DFT results

With DFT-r2SCAN, we obtain for monoclinic Sr₈RhPdAu₂ (P2/m) a nearest-neighbour bond length d(Sr–Rh) of 2.96 Å, a nearest-neighbour bond length d(Sr–Pd) of 3.03 Å and a nearest-neighbour bond length d(Sr–Au) of 3.12 Å. With r2SCAN+U, we obtain for A-site-ordered perovskite LaCu₃Fe₄O₁₂ an average La Bader charge of 2.14 e, an average Cu Bader charge of 1.32 e, an average Fe Bader charge of 1.92 e and an average O Bader charge of -1.15 e. Calculations on monoclinic NaLi₂Fe(CO₃)(PO₄) (P2₁) with r2SCAN+U yield a ΔE_hull of 33 meV/atom and a density of 2.97 g/cm³. With r2SCAN+rVV10, we obtain for In3BiSe (P21/m) a heat of formation of -0.22 eV per atom.